F on O's site next to interstitial H in theta-Al2O3 [C2/m] (charge -1, spin 1/2, on the O site with 3 Al at a mean 1.83 Å, about C1 symmetry, nucleus: O with 3 Al at 1.76 to 1.79 Å, 1.76 Å from the atom with the most spin) was studied in DFT-HSE06 (remark: this charge is never the stable one), where its oxygen-17 hyperfine interaction tensor eigenvalue closest to zero equals -130 MHz, its ¹⁷O A-tensor eigenvalue of intermediate magnitude equals -131 MHz, its largest-magnitude principal value of the ¹⁷O hyperfine tensor equals -162 MHz and its core-polarization contribution to the ¹⁷O isotropic hyperfine coupling constant equals 5.89 MHz.

Within DFT-HSE06, H_i–Ca_Zr in monoclinic zirconium(IV) oxide (charge 0, spin 1/2, about C1 symmetry, nucleus: O with 1 H at 1.83 Å, 2 Zr at 2.02 to 2.09 Å and 1 Ca at 2.25 Å, 2.77 Å from the atom with the most spin) (remark: this charge is never the stable one) is found to have an oxygen-17 hyperfine interaction tensor eigenvalue closest to zero of -0.53 MHz, a ¹⁷O A-tensor eigenvalue of intermediate magnitude of -0.70 MHz, a largest-magnitude principal value of the ¹⁷O hyperfine tensor of -10.4 MHz and a core-polarization contribution to the ¹⁷O isotropic hyperfine coupling constant of 2.50 MHz.

Within DFT-HSE06, V_O–Ta_Hf in hafnium zirconate (HfZrO4) [Pc] (polar orthorhombic phase, Hf and Zr in alternate (001) planes, charge 0, spin 1/2, on the O site with 2 Hf and 2 Zr at a mean 2.19 Å, about C1 symmetry, nucleus: O with 2 Zr at 2.02 to 2.18 Å and 1 Hf at 2.08 Å, 3.5 Å from the atom with the most spin) is found to have an oxygen-17 hyperfine interaction tensor eigenvalue closest to zero of -9.36 MHz, a ¹⁷O A-tensor eigenvalue of intermediate magnitude of -9.46 MHz, a largest-magnitude principal value of the ¹⁷O hyperfine tensor of -17.1 MHz and a core-polarization contribution to the ¹⁷O isotropic hyperfine coupling constant of 1.79 MHz.

Within DFT-HSE06, V_O–Zr_Hf in monoclinic hafnium(IV) oxide (charge +1, spin 1/2, on the O site with 3 Hf at a mean 2.08 Å, about C1 symmetry, nucleus: O with 4 Hf at 2.10 to 2.29 Å, 6.01 Å from the atom with the most spin) is found to have an oxygen-17 hyperfine interaction tensor eigenvalue closest to zero of -11.2 MHz, a ¹⁷O A-tensor eigenvalue of intermediate magnitude of -11.2 MHz, a largest-magnitude principal value of the ¹⁷O hyperfine tensor of -15.4 MHz and a core-polarization contribution to the ¹⁷O isotropic hyperfine coupling constant of 0.87 MHz.

Mg_Ga–Cl_O in beta-gallium sesquioxide [C2/m] (charge +1, spin 1/2, on the O site with 3 Ga at a mean 1.91 Å and the Ga site with 6 O at a mean 2.00 Å, about C1 symmetry, nucleus: O with 3 Ga at 1.85 to 1.93 Å, 2.74 Å from the atom with the most spin) was studied in DFT-HSE06, where its oxygen-17 hyperfine interaction tensor eigenvalue closest to zero equals 0.77 MHz, its ¹⁷O A-tensor eigenvalue of intermediate magnitude equals 0.94 MHz, its largest-magnitude principal value of the ¹⁷O hyperfine tensor equals -17.5 MHz and its core-polarization contribution to the ¹⁷O isotropic hyperfine coupling constant equals 4.83 MHz.